Computed values

rev-vdW-DF2 gives the band of the O-H stretch of weakly hydrogen-bonded OH bonded to Si (2 modes per cell) at the reacting site before the step O-H* + SiMe2(NMe2)2 → O-SiMe(NMe2)2* + CH4 on α-cristobalite SiO<sub>2</sub>(101) surface with 4.9 single silanol groups per nm² (computational cell 1.6 nm² in area) (remark: not checked against measurements) an absolute IR intensity A per cell (E-field perpendicular to the surface) of 33 km/mol. rev-vdW-DF2 predicts that the band of the symmetric N-H stretch of NH2 bonded to Ge (one mode per cell) at the reacting site after the step NH3(g) → NH2* + H* (at the two atoms of one dimer (bare Ge and bare Ge)) on Si(001)-(2×1) surface terminated with hydrogen except at the reaction site (computational cell 2.4 nm² in area) (remark: not checked against measurements; the product may have lower forms) has an absolute IR intensity A per cell (E-field perpendicular to the surface) of 2.0 km/mol.